First-principles data

With HSE06, we obtain for the point defect W_Ta (6-fold site) in hexagonal ZrTa2 (P63/mmc, hexagonal) (substitution level 1/24) a density of states within about 0.4 eV of the Fermi level of 1.246 states/eV per atom.
With r²SCAN+SOC, we obtain for a neutral Ge vacancy (site 1 of 5) in Zr4AlGe7 (C2) (48-atom cell) a density of states within about 0.4 eV of the Fermi level of 0.280 states/eV per atom.
Calculations on tetragonal MgNb2Ir3 (P4/mmm, tetragonal) with r2SCAN yield a density of states within about 0.4 eV of the Fermi level of 0.704 states/eV per atom.
Calculations on the point defect Nb_Ta in cubic Ta3Cu (Pm-3n, cubic) (substitution level 1/24) with r²SCAN-L yield a density of states within about 0.4 eV of the Fermi level of 1.133 states/eV per atom.
With r2SCAN, we obtain for Ta substituting for Ti in Ti2Rh5Si (Pbam) (25% Ta) a density of states within about 0.4 eV of the Fermi level of 0.327 states/eV per atom.
With r2SCAN, we obtain for orthorhombic TiNb3Mo5 (Imm2, orthorhombic) a density of states within about 0.4 eV of the Fermi level of 0.796 states/eV per atom and an energy of mixing from Nb4Mo5 and Ti4Mo5 in the I4/mmm structure of 5.481 meV/atom.
With r2SCAN, we obtain for the point defect Fe_Ir in tetragonal HfIrRhSn (I-4m2, tetragonal) (12.5% Fe substitution) (remark: doubtful: the average over energy may be far from the value at the Fermi level itself, and can even change the other way) a density of states within about 0.4 eV of the Fermi level of 0.324 states/eV per atom.
With r2SCAN, we obtain for the point defect Pt_Sn^× (6-fold site) in rhombohedral Pt2AgSn4 (R-3m, rhombohedral) (28 atoms per supercell) a density of states within about 0.4 eV of the Fermi level of 0.352 states/eV per atom.
With r2SCAN, we obtain for the point defect Pt_Pd in monoclinic PdSn4 (C2/m, monoclinic) (substitution level 1/6) a density of states within about 0.4 eV of the Fermi level of 0.422 states/eV per atom.
Calculations on monoclinic Hf3VS4Se4 (Pm, monoclinic) with rVV10 yield a density of states within about 0.4 eV of the Fermi level of 0.339 states/eV per atom, a spin polarisation near the Fermi level of 71.65 % and a largest spin moment on one atom of 1.201 μB.
Calculations on cubic MgZrRhNi (F-43m, cubic) with HSEsol yield a density of states within about 0.4 eV of the Fermi level of 0.534 states/eV per atom.
Calculations on the point defect V_Fe^× (site 1 of 4) in cubic Fe15Si (Pm-3m, cubic) (32 atoms per supercell) with r2SCAN yield a density of states within about 0.4 eV of the Fermi level of 0.631 states/eV per atom, a spin polarisation near the Fermi level of -46.15 %, a net spin moment of the cell of 74.97 μB and a largest spin moment on one atom of 2.818 μB.